AsSCl (P6₃mc, #186); HSE06+D3(BJ); calculated smallest direct gap: 2.116 eV
SrPdSb (P6̄m2, #187), +3% axial strain in the [11̄00] direction; PET-OMAD-S (machine-learned potential); volume: 26 Å³/atom
ordered Rb₂S₀.₅Se₀.₅ (R3̄m, #166); HSE06; electron effective mass: 0.34 m_e
Hf2ZrVN4 (Pmmm), on the lattice of Hf2ZrTiN4; HSE06; magnetic moment: 0.3 μB/atom